Calculations on wurtzite GaN with Er on 25% of the cation sites (stress-free, one quasi-random Ga36Er12N48 cell, single domain) with r2SCAN+rVV10 (remark: not checked against measurements) yield a C11 of 268 GPa, a C12 of 134 GPa, a C13 of 118 GPa, a C33 of 254 GPa and a C44 of 72 GPa.
Calculations on Pca2₁ Hf0.5Zr0.5O2 with 6.25% Al on cation sites, compensated by vacancies on 1.56% of O sites ((001) thin film under -3% epitaxial strain, equal biaxial, one Hf15Zr15Al2O63 SQS supercell, single-domain, Cartesian 1 along the longest lattice vector of the polar cell, 3 along +P with fluorite as the zero of polarization) with DFT (LDA) (remark: not checked against measurements) yield a C11 of 459 GPa, a C22 of 421 GPa, a C33 of 457 GPa, a C23 of 173 GPa, a C13 of 153 GPa and a C12 of 225 GPa.
Calculations on cation–anion codoped Pca2₁ ZrO2 (Sc on 6.25% of cation sites, F on 3.12% of anion sites) (zero stress, single Zr30Sc2O62F2 SQS, single domain, axis 1 ∥ long axis, axis 3 ∥ P (fluorite reference)) with hybrid DFT (HSE06) (remark: not checked against measurements) yield a C11 of 344 GPa, a C22 of 394 GPa, a C33 of 391 GPa, a C23 of 128 GPa, a C13 of 96 GPa and a C12 of 130 GPa.
With DFT (r2SCAN), we obtain for polar orthorhombic (Pca21) Hf0.5Zr0.5O2 with Tm on 18.8% of the cation sites and compensating vacancies on 4.69% of the O sites (stress-free, one quasi-random Hf13Zr13Tm6O61 cell, single domain, axis 1 the long one and 3 along the polarization as counted from fluorite) (remark: not checked against measurements; the polar phase is strongly distorted) a C11 of 345 GPa, a C22 of 383 GPa, a C33 of 384 GPa, a C23 of 132 GPa, a C13 of 113 GPa and a C12 of 132 GPa.